DFT results

MnTe$_2$ in R-3m by r2SCAN+rVV10 → nearest neighbours (Mn–Te) 2.71 Å
Cs2TlNpCl6 in Pmmn by r2SCAN+U → net moment 0.40 μB/atom
Hg$_2$TlCsSe$_4$ in I222 by r2SCAN+rVV10 → elastic constant (C11) 50.3 GPa, elastic constant (C12) 17.9 GPa, elastic constant (C13) 12.3 GPa, elastic constant (C22) 28.4 GPa, elastic constant (C23) 9.9 GPa, elastic constant (C33) 21.2 GPa
Y2ScZrAs4 in P2/m by DFT-r2SCAN → elastic constant (C44) 80.2 GPa, elastic constant (C55) 80.0 GPa, elastic constant (C66) 63.8 GPa, elastic constant (C15) -22.2 GPa, elastic constant (C25) 22.1 GPa, elastic constant (C35) -0.5 GPa
Al$_4$PdSi in I4$_1$/amd by DFT-r2SCAN → bulk modulus 102 GPa
InAu$_2$Y in P6$_3$/mmc by DFT-r2SCAN → unscreened plasma energy of free electrons 4.84 eV, least unscreened plasma energy over polarisations 3.92 eV, lowest plasmon 11.59 eV, sunlight absorbed by an opaque piece 40 %, daylight through a 10 nm film 33 %, width of hyperbolic range 0.00 eV
NiFe$_2$B in Pnma by DFT-r2SCAN → field gradient Vzz (B) 0.37 ×10²¹ V/m², field gradient's asymmetry (B) 0.88, quadrupole coupling size (B) 0.364 MHz, highest NQR line (B) 0.204 MHz
Ag$_2$SrSe$_2$ in P-3m1 by r2SCAN+rVV10 → elastic constant (C11) 88.6 GPa, elastic constant (C12) 42.4 GPa, elastic constant (C13) 39.5 GPa, elastic constant (C33) 84.6 GPa, elastic constant (C44) 14.0 GPa, elastic constant (C14) 3.6 GPa